[DFT-r2SCAN] MnIr5Al6 (space group Cmmm, #65): N(EF) with SOC = 0.18 per eV per atom, atomization energy per atom with SOC = 5.61 eV per atom
[DFT-r2SCAN] Ti2Ru3Si (space group Cmmm, #65): unscreened intraband plasma energy = 2.35 eV, minimum principal-axis bare plasma energy ħω_p,min = 1.97 eV, first (lowest) plasmon energy = 19.77 eV, solar energy absorption of an opaque layer = 45 %, daylight transmittance of a 10 nm film = 12 %, width of the hyperbolic region = 0.00 eV
[r2SCAN+rVV10] C12H23PSe (space group P-1): dNN(C–H) = 1.09 Å, dNN(C–P) = 1.82 Å, dNN(P–Se) = 2.13 Å
[DFT-r2SCAN] Cu3Sn4 (space group R-3m, #166): average Bader volume of Cu = 15.1 Å3, average Bader volume of Sn = 23.8 Å3
[r2SCAN+rVV10 shifted to the HSE06 gap] AuAsSe4 (space group P-1, #2): n∞ = 2.99, high-frequency dielectric constant = 8.93, refractive index at 589 nm = 4.00, long-wavelength birefringence = 0.705, birefringence (λ = 589 nm) = 1.744, energy at which direct absorption first reaches 1 per micrometre = 1.78 eV
[r2SCAN+U] Rb2Pu2O7 (space group Imma, #74): ΔE_hull = 40 meV atom⁻¹, volumetric mass density = 6.76 g/cc
[DFT-HSE06] AgGaAl4S8 (space group P-42m, #111): theoretical band gap Eg = 3.01 eV
[r2SCAN+rVV10] Cs2PdAt6 (space group Fm-3m, #225): imaginary part of the dielectric constant due to interband transitions at 0.5 eV = 2.3, imaginary part of the dielectric constant due to interband transitions at 0.75 eV = 8.5, imaginary part of the dielectric constant due to interband transitions at 1 eV = 14, imaginary part of the dielectric constant due to interband transitions at 1.25 eV = 17, imaginary part of the dielectric constant due to interband transitions at 1.5 eV = 9.8, imaginary part of the dielectric constant due to interband transitions at 2 eV = 1.7
[DFT-r2SCAN] Ca3GeSi2O9 (space group P-1, #2): average volume per atom = 13.6 Å³/atom
[r2SCAN shifted to the HSE06 gap] Ag2ZnIn2S5 (space group Cm, #8): refractive index at 589 nm for light polarized along b = 2.49, 589 nm index of refraction with vibration direction approximately normal to (100) = 2.67, principal index of refraction at λ = 589 nm with vibration direction 5° from c = 2.76
[DFT-r2SCAN] Ti5CN4 (space group Immm, #71): width of the hyperbolic region = 0.00 eV, average imaginary part of the interband relative permittivity (800–2500 nm) = 9.5
[DFT-r2SCAN] MnRu2 (space group C2/m, #12): average volume per atom = 13.5 Å³/atom
[DFT-r2SCAN] Y3MgCo8 (space group R3m, #160): average Bader volume of Y = 14.5 Å3, average Bader volume of Mg = 6.0 Å3, average Bader volume of Co = 16.3 Å3
[r2SCAN+rVV10] K2ZnBr3Cl (space group P21/m, #11): effective hole mass parallel to b = 0.40 m0, mh* along a = 9.7 m0, effective mass of holes along c* = 38 m0
[DFT-r2SCAN] Rh2PdB2 (space group Cc, #9) (remark: metallic, and in good metals electrons carry most of the heat): ratio of bulk modulus to shear modulus = 3.57, longitudinal speed of sound = 5.49 km s⁻¹, speed of sound (transverse waves) = 2.48 km s⁻¹, mean sound velocity vm = 2.80 km s⁻¹, Debye temperature (ΘD) = 371 K, κ_min = 1.2 W m-1 K-1
[DFT-r2SCAN] RbEu2F7 (space group Cmmm, #65): formation energy per atom = -3.75 eV per atom